First-principles data

compound & space group & case & theory & result & measured \\
\hline
AlGaSc₃N₅ & I4mm, #107 & +1.5% biaxial strain parallel to (001) & MACE-MPA-0+D3(BJ) (machine-learned potential) & total energy per atom referenced to zero strain 5.300 meV per atom; direction-averaged in-plane stress σ_ip (positive for tension) 5.249 GPa & - \\
CsCl-type FeCo & - & under 15 GPa & GGA-PBEsol & net spin moment 2.21 μB/atom & FeCo (CuZn type, Pm-3m) at ambient pressure: saturation moment per atom = 2.35 μB (0 K, ordered state) \\
Ta2VN3 & P-6 & +1.6% uniaxial strain along [1-100] & PET-OMAD-S (machine-learned potential) & volume 10.6 Å³ per atom & - \\
CdMgTe2 & P3m1 & - & GGA-PBEsol & volume 33.8 Å³ per atom & - \\